{"formula": "triclinic Cu11LaNi", "sg": "P-1, triclinic", "case": "Ni(Cu)× (next to 8 Cu and 2 Ni), 26-atom supercell", "xc": "r²SCAN+rVV10", "density of states within about 0.4 eV of the Fermi energy [states/eV per atom]": 0.409}